Within r2SCAN, Ca substituting for Sr in Sr3Ni4Sb4 (space group I-42m) (1 in 9) is found to have an a-axis lattice constant of 7.950 Å, a c of 7.838 Å, a doped-site bond distance d_avg, averaged over the 8 nearest neighbours of 3.181 Å and a ΔV_atom/V_atom of -0.811 %.